Calculated properties

thermal Cu(hfac)(cod)/Si$_2$H$_6$ ALD process for Cu on Cu(111), doses: 10 Pa for 2 s then 100 Pa for 10 s, with 5 s purges, cod: 1,5-cyclooctadiene, hfac: hexafluoroacetylacetonate; a mean-field microkinetic model on optB88-vdW//rev-vdW-DF2 (worse than guessing on published processes) (remark: this model missed its lab check; the precursor already loosens a ligand as it lands; the model has no sink for the precursor's carbon, so any that stays limits growth; no growth of Cu, with solid Si favoured; that may be false, as this functional puts deposition too far uphill); net GPC (Cu, 100 °C) 0.046 atoms/nm²
rock-salt PbSe (space group Fm-3m), interstitial Au; DD-RSH-CAM (remark: a lower state may be missing; this method missed its lab check); highest stable defect charge state 1 e; lowest value of q among the stable charge states 0.00 e
amorphous Ga-Zn-O with Ga:Zn = 2:1, O atom (bonded to 2 Ga and 1 Zn; 2.69 Å from the defect) at an O vacancy holding one H (charge +1; as H on metal; the missing O was bonded to 3 Ga; nearest metals Ga at 1.6 Å, Ga at 2.2 Å, Ga at 2.7 Å, Zn at 3.2 Å and Ga at 3.5 Å); HSE06 on r2SCAN geometries (remark: such values missed their lab check; a learned potential made the glass); ¹⁷O quadrupolar coupling constant C_Q 4.17 MHz
HF-assisted H$_2$O$_2$ oxidation of the Si–H bond in SiH$_2$(SiH$_3$)-H in water (Si cluster model), microsolvated by 3 additional waters, 1 M etchant with its components preassociated, oxidation via a stepwise route; ωB97M-V/C-PCM//B3LYP-D4 (remark: this method missed its lab check); ΔG‡(25 °C, largest rise from reactants or any earlier minimum) 154.0 kJ mol⁻¹; lg(k/s⁻¹) per bond from Eyring theory at 25 °C and c(preassociated etchant) = 1 mol/L -14.2
IGZO (space group P2/m, no. 10), defect pair of N on the O site and Zn on the Ga site, ordered cation arrangement, at the O site with 1 Ga and 3 In nearest neighbours, mean distance 2.15 Å, net magnetization 1 μB in charge state +3 and 2 μB in charge state +2, metastable structure in charge state +2; r2SCAN meta-GGA (remark: it has rearranged away from the named sites; an unsure charge correction; such values missed their lab check); reorganisation energy λ for q = +3, starting at the q = +2 equilibrium geometry 0.90 eV; Huang–Rhys factor S for relaxation in charge state +3 from the geometry of charge state +2 36; effective vibrational quantum ħΩ at charge +3 along the generalized coordinate Q between charge states +3 and +2 19 meV; effective vibrational quantum ħΩ at charge +2 along the generalized coordinate Q between charge states +3 and +2 16 meV; free-to-bound emission linewidth at 0 K (hole capture in charge state +2) 0.43 eV
bare Ir(111) surface, W atom (bonded to 4 N, and to Ir of the surface) of intact adsorbed W(NtBu)2(NMe2)2, surface coverage 0.63 nm⁻²; RPBE ΔSCF on r2SCAN+rVV10 geometries (remark: not checked against measurements; less sure for a transition metal in a compound); core-level W 4f7/2 binding-energy shift (relative to W bonded to 4 N in gaseous W(NtBu)2(NMe2)2, after adding the adsorbate-free surface's work function) -0.11 eV
one extra Ir atom in amorphous SiC:H containing 42% H, charge state 0, averaged over cells; HSE06 on r2SCAN geometries (remark: not checked against measurements; the glass is a bond-switching model; a lower path may be missing; charge or spin leaves the guest in some cells); energy barrier to migrate 10 Å from the most stable site 3.94 eV
Zn$_4$SeS$_3$ (space group P$\bar{4}$3m, no. 215), Bi on the Se site, alloy with ordered site occupancies; r2SCAN meta-GGA (remark: this charge state isn't settled); Bader charge on Bi for defect charge state q = +5 1.32 e; Bader charge on Bi for defect charge state q = +2 0.22 e; Bader charge on Bi for defect charge state q = +1 -0.08 e; Bader charge on Bi for defect charge state q = 0 -0.35 e; Bader charge on Bi for defect charge state q = -1 -0.58 e
encounter complex in the gas-phase protolytic reaction of Al(C$_2$H$_5$)F$_2$ with HF yielding AlF$_3$ and C$_2$H$_6$, spin singlet; PBE0-D3(BJ)//ωB97X-D3(BJ) (remark: not checked against measurements); H − H(separated reactants) at 298 K -51.4 kJ mol⁻¹
unsupported 6-cation-layer Hf$_{0.5}$Zr$_{0.5}$O$_2$ (100) slab cleaved from the antipolar Pbca phase, indices in the a, b, c = 10.0, 5.2, 5.1 Å setting, Hf/Zr alternating plane by plane, after adsorption of 2 NH$_3$ per side per 27 Å² cell; r2SCAN+rVV10 (remark: not checked against measurements); average M–NH$_3$ bond length for surface NH$_3$ coordinated to 1 cation 2.35 Å; average Bader charge of surface NH$_3$ bonded to 1 cation 0.04 e; mean d(M–O_2c) at the surface 2.05 Å; average q$_{Bader}$ of surface O bound to 2 cations -1.30 e; mean d(M–O_4c) at the surface 2.21 Å; average q$_{Bader}$ of surface O bound to 4 cations -1.35 e
TiSi$_2$O$_6$ glass, reaction Si-O + NH3 → Si-NH2 + H-O of one molecule with one Si-O bond, at a typical Si–O–Si linkage of 126°, breaking bond 1.63 Å, target Si bonded to 4 O, leaving O to 2 Si; r2SCAN+rVV10 (remark: a learned potential made the glass; other bonds change too; counted from a lower form of the glass); ΔE$_{ZPE}$ (free gas + empty glass → pre-reactive complex) 0.12 eV; ZPE correction to the barrier measured from the separated reactants (free gas and empty glass) -0.01 eV; ZPVE contribution to the reaction energy ΔE$_r$ (w.r.t. the gas-phase reactant and guest-free glass) 0.10 eV
amorphous Al2O3 on amorphous InGaZnO4, added N atom (bonded to 1 N at 1.35 Å, 1 Al at 2.01 Å, 1 Zn at 2.03 Å and 1 In at 2.18 Å; 0.1 Å into the amorphous InGaZnO4 from the interface) at an O vacancy with 2 N in place of 2 O beside it (charge +3; spin moment 1 μB; 0.5 Å into the amorphous Al2O3 from the interface) in a stack; HSE06 ΔSCF (remark: atoms' shifts narrowly missed their lab check; one small model of the interface; the mean of any spin-split line; includes a wider rearrangement of the stack; an unsure alignment; atoms move off their sites); N 1s core-level binding energy referenced to the a-InGaZnO$_4$ VBM (calibrated against one experimental line) 396.29 eV